Simulation summary

[HSE06 hybrid DFT] zinc-blende ZnTe: magnetic moment per atom = 0.00 μB/atom
[r²SCAN+rVV10] Sc₂BiO (P4/nmm, No. 129): magnetic moment per atom = 0.00 μB/atom
[r²SCAN+rVV10] SrBi₂ (C2/m, No. 12): magnetic moment per atom = 0.00 μB/atom
[r2SCAN meta-GGA] CoHf₆N₄ (Cmcm, No. 63): magnetic moment per atom = 0.00 μB/atom
[r²SCAN+rVV10] ZnInAsSe (Pmn21): magnetic moment per atom = 0.00 μB/atom
[r2SCAN meta-GGA] Ni₄SiB (P2₁/m, No. 11): magnetic moment per atom = 0.00 μB/atom
[r2SCAN meta-GGA] Dy₃Ga₄ (Immm, No. 71) (remark: 4f moments left out; the magnetic order is undecided): magnetic moment per atom = 0.09 μB/atom
[r2SCAN meta-GGA] Sr2Pt3Si5 (Ibam): magnetic moment per atom = 0.00 μB/atom
[r2SCAN meta-GGA] BaCo₂N₂ (I4/mcm, No. 140) (remark: the magnetic order is undecided): magnetic moment per atom = 0.00 μB/atom
[r²SCAN+U] cadmium orthovanadate (Cd₃V₂O₈) (C2/m, No. 12): magnetic moment per atom = 0.00 μB/atom
[r2SCAN meta-GGA] Gd2InSbO7 (Imma): magnetic moment per atom = 0.00 μB/atom
[r²SCAN+U] Fe₂O(SO₄)₂ (C2/m, No. 12): magnetic moment per atom = 0.00 μB/atom